{"formula": "Cs₂BaThSe₄", "sg": "P2/m, no. 10", "xc": "hybrid DFT (HSE06)", "calculated electronic band gap [eV]": 2.61}
{"formula": "Ba₂MgPd₄Ge₃", "sg": "P-4m2, no. 115", "xc": "DFT (r2SCAN)", "V/N [Å³/atom]": 21.4}
{"formula": "Ba₆Fe₈S₁₅", "sg": "I4/m, no. 87", "xc": "DFT (r2SCAN)", "shear modulus G [GPa]": 23.4, "Young modulus [GPa]": 60.1, "Poisson's coefficient ν": 0.28, "D_calc [g/cm3]": 4.30, "bulk modulus [GPa]": 46.2, "elastic anisotropy (universal index)": 0.21}
{"formula": "SrGaPuO₅", "sg": "C2/c, no. 15", "xc": "r2SCAN shifted to the HSE06 gap", "calculated blueshift of the absorption onset from the bandgap [eV]": 0.19, "lowest photon energy with direct absorption coefficient α_dir ≥ 10 μm⁻¹ [eV]": 3.56, "direct absorption coefficient at 589 nm [per μm]": 0.00, "η_max of an ideal 0.5 μm thick solar cell (direct transitions only) [%]": 5.5}
{"formula": "Y₂Te₃", "sg": "P2₁/m, no. 11", "xc": "r2SCAN+rVV10", "Y–Te nearest-neighbor distance [Å]": 2.97}
{"formula": "Ho₃Pt₄", "sg": "R-3, no. 148", "xc": "DFT (r2SCAN)", "shear modulus G [GPa]": 33.8, "Young modulus [GPa]": 93.3, "Poisson's coefficient ν": 0.38, "D_calc [g/cm3]": 15.1, "bulk modulus [GPa]": 128, "elastic anisotropy (universal index)": 0.36}
{"formula": "Mg₁₂Ga₆Sn", "sg": "R-3, no. 148", "xc": "DFT (r2SCAN)", "V/N [Å³/atom]": 20.1}
{"formula": "alpha-Sb₅O₇I", "xc": "hybrid DFT (HSE06)", "calculated smallest valence-to-conduction band separation at the same k-point [eV]": 3.56, "bandgap calculated with spin–orbit coupling (SOC) [eV]": 3.37, "calculated spin-orbit-corrected direct band-gap energy [eV]": 3.37, "experiment": "optical gap 3.3 eV (2MC, single crystal, 298 K, optical absorption edge)"}
{"formula": "Ca₂EuSbBr₃", "sg": "P4/mmm, no. 123", "xc": "r2SCAN+rVV10", "n(Eu 5d) per atom summed over filled states": 1.3, "band center ε_5d − E_VBM of occupied Eu states [eV]": -4.32, "n(Eu 4f) per atom summed over filled states": 7.0, "band center ε_4f − E_VBM of occupied Eu states [eV]": -0.15, "n(Sb 5s) per atom summed over filled states": 1.6, "band center ε_5s − E_VBM of occupied Sb states [eV]": -9.32}
{"formula": "AlC₄N₂H₄Br₃", "sg": "C2/c, no. 15", "xc": "hybrid DFT (HSE06)", "calculated electronic band gap [eV]": 3.61}
{"formula": "WCrRuPt", "sg": "Pmmm, no. 47", "xc": "DFT (r2SCAN)", "largest magnetic moment from the spin density integrated over an atomic sphere [μ_B]": 2.07}
{"formula": "AgAlGeSe₄", "sg": "I-4, no. 82", "xc": "r2SCAN+rVV10", "m* of holes parallel to the (001) plane [mₑ]": 1.3, "effective mass of holes in the c direction [mₑ]": 2.4}
{"formula": "CoTaTe₂", "sg": "P3m1, no. 156", "xc": "r2SCAN+rVV10", "average Bader volume per Co atom [Å³]": 13.3, "average Bader volume per Ta atom [Å³]": 14.9, "average Bader volume per Te atom [Å³]": 33.3}
{"formula": "Pd₄Au₃Sb₂", "sg": "C2/m, no. 12", "xc": "DFT (r2SCAN)", "D(EF) [per eV per atom]": 0.29}
{"formula": "Cs₂W₃O₉(TeO₃)", "sg": "P6₃, no. 173", "xc": "DFT (r2SCAN)", "average Bader volume per Cs atom [Å³]": 35.9, "average Bader volume per W atom [Å³]": 8.9, "average Bader volume per Te atom [Å³]": 17.3, "average Bader volume per O atom [Å³]": 14.8}
{"formula": "CaV(PO₄)₂", "sg": "C2/m, no. 12", "xc": "r2SCAN+U", "Néel transition temperature [K]": 1.8, "T_MFA [K]": 10, "Curie-Weiss temperature θCW [K]": -8.4}
{"formula": "Ba₄AgTlI₂", "sg": "P2/m, no. 10", "xc": "r2SCAN+rVV10", "total spin moment M_spin with spin–orbit coupling (SOC) [μB per formula unit]": 0.71}
{"formula": "TbRhO₃", "sg": "Pnma, no. 62", "xc": "r2SCAN shifted to the HSE06 gap", "long-wavelength limit of the optical refractive index n∞": 2.59, "electronic contribution to the dielectric constant": 6.69, "RI at 589 nm": 2.80, "Δn(λ → ∞)": 0.138, "589 nm birefringence": 0.194, "lowest photon energy with direct absorption coefficient α_dir ≥ 1 μm⁻¹ [eV]": 2.81}
{"formula": "NiPt₆Al", "sg": "Fmmm, no. 69", "xc": "DFT (r2SCAN)", "DOS(EF) (with SOC) [per eV per atom]": 0.88, "E_coh with spin-orbit coupling [eV atom⁻¹]": 5.21}
{"formula": "BaPt₆Ga₁₂", "sg": "R-3m, no. 166", "xc": "DFT (r2SCAN)", "ħω_p (intraband, unscreened) [eV]": 2.09, "smallest principal value of unscreened ħω_p [eV]": 1.95, "lowest plasmon excitation energy [eV]": 14.04, "−ε1/ε2 at 633 nm": 0.00, "αs (opaque sample) [%]": 40, "T_lum (film thickness 10 nm) [%]": 17}
{"formula": "Ag₇In", "sg": "Fm-3m, no. 225", "xc": "DFT (r2SCAN)", "elastic tensor component C11 [GPa]": 121, "elastic tensor component C12 [GPa]": 89.2, "elastic tensor component C44 [GPa]": 45.1}
{"formula": "YPdPtAu", "sg": "Pmmm, no. 47", "xc": "DFT (r2SCAN)", "DOS(EF) (with SOC) [per eV per atom]": 0.16}
{"formula": "La₃Ag₄Sn₂", "sg": "C2/m, no. 12", "xc": "DFT (r2SCAN)", "DOS(EF) (with SOC) [per eV per atom]": 0.28}
{"formula": "Ba₄SnSb₄", "sg": "P4₂/nmc, no. 137", "xc": "r2SCAN+rVV10", "average Bader volume per Ba atom [Å³]": 31.4, "average Bader volume per Sn atom [Å³]": 25.4, "average Bader volume per Sb atom [Å³]": 54.7}
{"formula": "CaSnRuO6", "sg": "P-31c", "xc": "DFT (r2SCAN)", "Vzz at the Ca nucleus [×10²¹ V/m²]": -0.16, "quadrupole asymmetry parameter for calcium": 0.00, "Ca NQCC (absolute value) [MHz]": 0.154, "highest ν_NQR(Ca) [MHz]": 0.033, "Vzz at the Sn nucleus [×10²¹ V/m²]": 5.15, "quadrupole asymmetry parameter for tin": 0.00}
{"formula": "Co₃Ga₄", "sg": "R-3m, no. 166", "xc": "DFT (r2SCAN)", "average Bader volume per Co atom [Å³]": 12.4, "average Bader volume per Ga atom [Å³]": 13.2}
{"formula": "LiNd₂RhO₆", "sg": "P2₁/c, no. 14", "xc": "hybrid DFT (HSE06)", "remark": "4f levels left out", "calculated smallest valence-to-conduction band separation at the same k-point [eV]": 1.39}
{"formula": "CeMg₃", "sg": "Fm-3m, no. 225", "xc": "DFT (r2SCAN)", "shear modulus G [GPa]": 30.5, "Young modulus [GPa]": 71.7, "Poisson's coefficient ν": 0.18, "D_calc [g/cm3]": 3.45, "bulk modulus [GPa]": 37.0, "elastic anisotropy (universal index)": 0.81}
{"formula": "CsRb₂ScI₆", "sg": "R3, no. 146", "xc": "r2SCAN+rVV10", "Sc NQCC (absolute value) [MHz]": 0.136, "highest ν_NQR(Sc) [MHz]": 0.029}
{"formula": "Lu₄N₂S₃", "sg": "C2/m, no. 12", "xc": "DFT (r2SCAN)", "valence-band separation Ev1 − Ev2 [eV]": 0.59}
{"formula": "BaCoC", "sg": "Pnma, no. 62", "xc": "DFT (r2SCAN)", "V/N [Å³/atom]": 19.4}
{"formula": "Na₂YAcS₄", "sg": "P2/m, no. 10", "xc": "hybrid DFT (HSE06)", "calculated electronic band gap [eV]": 3.35}